First-principles data

orthorhombic Al3As4B in Amm2, no. 38, Ge_B, 1 in 4
functional: PET-OMAD-S+D3(BJ) (machine-learned potential)
substitution energy: -1.12 eV

orthorhombic MoSi6W2 in Fmmm, no. 69, Nb_W, 1 in 6
functional: PET-OMat-S (machine-learned potential)
substitution energy: -0.40 eV

monoclinic Se4SnTa in P2/m, no. 10, Ga_Sn, 1 in 4
functional: PBE+D3(BJ)
substitution energy: -0.04 eV

Cd2MgZnTe4 in I-4, Au substituting for Cd (site 2 of 2), 1 in 8
functional: rev-vdW-DF2
remark: doubtful: it includes the strain energy of another functional's geometry
substitution energy: 1.51 eV

hexagonal Mo3S8Ta in P-6m2, no. 187, Cl_S (site 4 of 4), 1 in 24
functional: PBE+D3(BJ)
substitution energy: 1.15 eV

cinnabar (mercury sulfide) in P3_221, no. 154, Se_S, 1 in 12
functional: PBE+D3
remark: doubtful: it includes the strain energy of another functional's geometry
substitution energy: 0.10 eV

TaRuSb in F-43m, Mn substituting for Ru, 1 in 8
functional: PBEsol
remark: doubtful: it includes the strain energy of another functional's geometry
substitution energy: 0.94 eV

rhombohedral AgCoSb2Y2 in R3m, no. 160, Mg_Ag, 1 in 4
functional: PBE
remark: doubtful: it includes the strain energy of another functional's geometry
substitution energy: 1.48 eV